DFT results

When AlIn3Zr8 in Imm2 is calculated with r²SCAN+SOC (remark: doubtful: it includes the strain energy of another functional's geometry), the ΔE_mix vs. P63/mmc Zr2In and P63/mmc Zr2Al is 3.223 meV per atom. When Al3InZr8 in Imm2 is calculated with r²SCAN+SOC (remark: doubtful: it includes the strain energy of another functional's geometry), the ΔE_mix vs. P63/mmc Zr2In and P63/mmc Zr2Al is 3.446 meV per atom.